Calculated properties

Within ωB97M-V/SMD//B3LYP-D4, the fourth transition state in the aqueous cleavage of the Si-O bond of Si(OH)F2-OSiH3 (a cluster model of SiO2) by HF2⁻ (2 further explicit waters, etchant at 1 mol/L, associative path; at this point: Si-O breaks) is found to have a Si-O Wiberg bond order (bond to the leaving group) of 0.07, an intrinsic atomic orbital charge on the central Si of 2.03 e and an intrinsic atomic orbital charge on the leaving O of -0.91 e.
Within DFT (r2SCAN), an O atom (bonded to 3 Ga; 2.64 Å from the defect) at an O vacancy holding one H (charge -1; as H on metal; the missing O was bonded to 3 Ga; nearest metals Ga at 1.7 Å, Ga at 1.8 Å, Ga at 2.5 Å, Ga at 3.0 Å and Ga at 3.7 Å) in amorphous Ga2O3 (remark: not checked against measurements; a learned potential made the glass; metals trap two of the electrons, and in HSE06 such forms are almost never as stable as charge +1; without the cell's charged background, about 0.2 eV higher per unit of positive charge; with the core hole its sign may differ) is found to have an initial-state O 1s binding-energy shift (relative to its element's mean in the defect-free film) of -0.17 eV and an initial-state O 1s binding-energy shift (relative to the same atom without the defect) of -0.26 eV.
Within HSE06-D3//r²SCAN+rVV10, W(NtBu)2(NMe2)2 adsorbed on α-cristobalite SiO2(101) with 2.4 OSiMe3 and 2.4 OH per nm² (intact molecule, surface coverage 0.61 nm^-2) (remark: not checked against measurements; one of several forms of this termination) is found to have an adsorption energy (negative if bound) of -0.92 eV.
RuO4 adsorbed on a full inhibitor layer of (dimethylamino)dimethyl(octyl)silane (bound by SiMe2(nOct)(NMe2) → SiC12H28N* + ½ H2; 1.3 per nm²), less one molecule per cell, on Cu(111) (clean surface) (surface cell area 1.48 nm²) was studied in transition-state theory on rev-vdW-DF2//r²SCAN+rVV10 (remark: not checked against measurements; with estimated vibrations), where its Arrhenius activation energy of molecular desorption (250 °C) equals 2.87 eV, its log10 of the rate constant of molecular desorption in s⁻¹ (150 °C) equals -17.2, its log10 of the rate constant of molecular desorption in s⁻¹ (250 °C) equals -10.7 and its log10 of the rate constant of molecular desorption in s⁻¹ (350 °C) equals -6.2.
Within transition-state theory with Eckart tunneling on PW6B95-D3(BJ)//ωB97X-D3(BJ), BBr3 + Si2H6 → BHBr2 + SiH3SiH2Br (gas-phase ligand exchange) (remark: not checked against measurements) is found to have a log10 of the rate constant in cm³ molecule⁻¹ s⁻¹ (100 °C, high-pressure limit) of -24.1, a log10 of the rate constant in cm³ molecule⁻¹ s⁻¹ (200 °C, high-pressure limit) of -22.0, a log10 of the rate constant in cm³ molecule⁻¹ s⁻¹ (300 °C, high-pressure limit) of -20.6 and a log10 of the rate constant in cm³ molecule⁻¹ s⁻¹ (400 °C, high-pressure limit) of -19.6.
Within RPBE on r²SCAN geometries, substitutional silicon on an ruthenium site in a-Ru70Ta30 (mean across local environments, one per site) (remark: not checked against measurements; a learned potential made the glass) is found to have a substitution energy (against bulk Si and bulk Ru) of -1.15 eV.
An H atom (of a hydroxyl; nearest O at 0.970 and 2.50 Å; its O has Zn at 1.96 Å (which has 4 O), Ga at 2.08 Å (5 O), Zn at 2.31 Å (5 O)) at interstitial H (charge -1; as a hydroxyl; nearest metals Zn at 2.4 Å, Ga at 2.4 Å, Zn at 2.7 Å, In at 3.1 Å and In at 3.3 Å) in amorphous InGaZnO4 was studied in HSE06 on r²SCAN geometries (remark: such values missed their lab check, which had only other elements; a learned potential made the glass; metals trap two of the electrons, and in HSE06 such forms are almost never as stable as charge +1; includes a lasting rearrangement of the glass), where its quadrupole coupling C_Q of ²H equals 0.293 MHz and its field-gradient asymmetry η equals 0.01.
Within r²SCAN ΔSCF on r²SCAN+rVV10 geometries, a C atom (in C2H4O2; bonded to 2 O and C, and to Si of the surface) of reacted acetic acid (inserted into a surface Si-Si bond) on Si(100)-(2×1), with one NH2 and one H on each dimer, and every NH2 on the same side of the row (coverage 0.85 per nm²) (remark: not checked against measurements; other products may be lower) is found to have a core-level C 1s binding-energy shift (relative to C bonded to 2 O and C in gaseous AcOH) of -3.91 eV, an initial-state part of the C 1s shift (relative to C bonded to 2 O and C in gaseous AcOH) of -0.80 eV and a final-state (screening) part of the C 1s shift (relative to C bonded to 2 O and C in gaseous AcOH) of -3.11 eV.
the gas-phase dissociation CuCl(NMe3) → Cu(NMe3) + Cl was studied in PBE0-D3(BJ)//ωB97X-D3(BJ) (remark: not checked against measurements), where its bond dissociation energy at 0 K equals 4.91 eV.
Within r²SCAN + a Boltzmann size-effect model, TaPd2 (Immm) (averaged over orientations, single crystal with fully diffuse surfaces) (remark: not checked against measurements; its bulk resistivity comes from a calculation that missed its lab check) is found to have a thin-film resistivity at 295 K (5 nm thick) of 32.0 μΩ cm, a thin-film resistivity at 295 K (10 nm thick) of 25.4 μΩ cm, a thin-film resistivity at 295 K (20 nm thick) of 21.8 μΩ cm and a thin-film resistivity at 295 K (50 nm thick) of 19.7 μΩ cm.
Within r²SCAN+rVV10, an isolated slab with 3 metal-atom layers built from bulk ferroelectric Pca21 ZrO2 in the (111) orientation (polar axis along c, 1×2 supercell, 1 O²⁻ transferred from the negative to the positive surface per 92 Å²) (remark: not checked against measurements) is found to have a mean bond length in cation layer 1 (counted from the polarization's positive face) of 2.113 Å, a mean bond length in cation layer 2 (counted from the polarization's positive face) of 2.145 Å and a mean bond length in cation layer 3 (counted from the polarization's positive face) of 2.117 Å.
Within scalar-relativistic r²SCAN, an isolated pair of neutral S and Pt atoms (lowest electronic state found, relative to the separate atoms) (remark: not checked against measurements) is found to have an interaction energy (0.7 Å apart) of 568.9 eV, an interaction energy (0.8 Å apart) of 345.4 eV and an interaction energy (0.9 Å apart) of 209.3 eV.